Computed values

DFT-PBEsol run on TlCdSbBr6 (P312) finished: lowest q = 0 optical phonon frequency ν_opt (minus sign if imaginary) = 19.95 cm^-1, mean electronic dielectric constant ε∞ = 4.750, n∞ (orientational average) = 2.179
MACE-MPA-0 (machine-learned potential) run on NbRuCo (P6_3/mmc) finished: lowest q = 0 optical phonon frequency ν_opt (minus sign if imaginary) = 127.7 cm^-1
DFT-PBEsol run on TiPt2CuAl2 (P2/m) finished: lowest q = 0 optical phonon frequency ν_opt (minus sign if imaginary) = 39.20 cm^-1
DFT-PBEsol run on La2AsTe (P4/mmm) finished: lowest q = 0 optical phonon frequency ν_opt (minus sign if imaginary) = 62.48 cm^-1
DFT (LDA) run on SbPS4 (C222_1) finished: lowest q = 0 optical phonon frequency ν_opt (minus sign if imaginary) = -32.95 cm^-1
MACE-MPA-0 (machine-learned potential) run on Ti2CoAl (R3m) (remark: doubtful: it relaxed to a cell whose proportions differ from the given one's by over 8%) finished: lowest q = 0 optical phonon frequency ν_opt (minus sign if imaginary) = 59.40 cm^-1
SevenNet-0 (machine-learned potential) run on TaPt3Ni (C2/c) finished: lowest q = 0 optical phonon frequency ν_opt (minus sign if imaginary) = 39.90 cm^-1
DFT-PBEsol run on Y6ZnSe5 (C2/m) finished: lowest q = 0 optical phonon frequency ν_opt (minus sign if imaginary) = 82.07 cm^-1
DFT-PBEsol run on LaZrNi2Ge2 (P-3m1) finished: lowest q = 0 optical phonon frequency ν_opt (minus sign if imaginary) = 54.04 cm^-1
DFT-PBEsol run on BaVNiP2 (I-4m2) finished: lowest q = 0 optical phonon frequency ν_opt (minus sign if imaginary) = 91.43 cm^-1
DFT-PBEsol run on SrMg2P2O8 (P-3) finished: lowest q = 0 optical phonon frequency ν_opt (minus sign if imaginary) = 70.46 cm^-1
MACE-MPA-0 (machine-learned potential) run on Sr2CaAu2 (P4/mbm) finished: lowest q = 0 optical phonon frequency ν_opt (minus sign if imaginary) = 33.23 cm^-1
DFT-PBEsol run on Au5In2 (C2/c) finished: lowest q = 0 optical phonon frequency ν_opt (minus sign if imaginary) = 35.20 cm^-1
PET-MAD-S 1.6 (machine-learned potential) run on Ba5Ga (P4/mmm) finished: lowest q = 0 optical phonon frequency ν_opt (minus sign if imaginary) = 22.47 cm^-1
DFT-PBEsol run on Ir3PtAl4 (P4/mmm) finished: lowest q = 0 optical phonon frequency ν_opt (minus sign if imaginary) = 49.63 cm^-1
rVV10 run on HfSbS4 (C2/m) finished: lowest q = 0 optical phonon frequency ν_opt (minus sign if imaginary) = 43.39 cm^-1